* orthorhombic ordered Cs0.75K0.25I in Cmmm: DFT-LDA Debye temperature from elastic constants 122.0 K
* monoclinic AsB2Ga2N3 in Cm: GGA-PBEsol lowest ω_opt(Γ) (< 0 if imaginary) -205.4 cm⁻¹
* orthorhombic Hg2Mg2S3Se in Pmm2: AM05 ΔEf -0.71 eV atom⁻¹
* trigonal CuLa2 in P-3m1: r²SCAN V/N 30.1 Å^3/atom
* Sc2AgGa3 in Pmm2, at 8 GPa: r²SCAN (remark: doubtful: two programs disagree under PBEsol) smallest first-neighbour distance of gallium 2.461 Å, maximum distance from Ga to its first-shell neighbors 2.507 Å
* Pb2SnSeS2 in C2/c: AM05 calculated energy gap 0.00 eV
* orthorhombic ordered Sn0.25Ge0.75C in Amm2: HSE (remark: doubtful: it includes the strain energy of another functional's geometry) ΔE_mix vs. P42/mnm GeC and P42/mnm SnC 52.09 meV atom⁻¹
* orthorhombic AgBiF2S in Cmcm: PBE0+SOC calculated energy gap 3.65 eV
* orthorhombic AsGa2O8Ta in Cmmm: GGA-PBEsol ΔEf -1.96 eV atom⁻¹
* orthorhombic MoV in Imma: GGA-PBEsol (remark: without LO-TO splitting) highest optical phonon frequency at Γ 297 cm⁻¹
* monoclinic Be2Li3NaS3Te in Cm: HSE ΔEf -1.12 eV atom⁻¹
* monoclinic C4Hf2NbTa in P2/m: GGA-PBEsol V/N 11.5 Å^3/atom
* orthorhombic AuI4Rb3 in Cmmm: HSE calculated direct band gap 3.692 eV
* TiCo4Al3 in I4/mmm: r²SCAN V/N 11.7 Å^3/atom
* AgCuPS4 in I-4: DFT-LDA density of states within about 0.2 eV of the Fermi energy 0.714 states/eV per atom
* orthorhombic CSi in Imm2, at 16 GPa: r²SCAN maximum distance from Si to its first-shell neighbors 1.908 Å, relative volume change -7.001 %
* monoclinic Pb4Se5Sn in C2/m: DFT-LDA ΔEf -0.49 eV atom⁻¹
* orthorhombic Au2SbTe in Amm2: r²SCAN calculated energy gap 0.00 eV
* orthorhombic Mo9NbW2 in Immm, +1.5% biaxial strain in the (010) plane: HSE V/N 15.9 Å^3/atom
* monoclinic AlAsGaIn2P3 in Cm, -0.5% biaxial strain in the (010) plane: DD-r²SCANH calculated energy gap 1.94 eV
* tetragonal In2Ti2ZnZr in I4/mmm: r²SCAN+SOC density of states within about 0.4 eV of the Fermi energy 0.803 states/eV per atom, ΔE_mix vs. P4/mmm Zr3ZnIn2 and P4/mmm Ti3ZnIn2 9.497 meV atom⁻¹
* monoclinic CdS2Sn in C2: optB88-vdW direction-averaged hole mass mh (harmonic mean) 0.509 m_e
* orthorhombic AlCo4GaSn2 in Pmmm: GGA-PBEsol lowest ω_opt(Γ) (< 0 if imaginary) 79.48 cm⁻¹
* hexagonal BCY in P-6m2: r²SCAN (remark: doubtful: the cell and its end members may not have kept one structure) ΔE_mix vs. P6/mmm YB2 and P6/mmm YC2 -85.36 meV atom⁻¹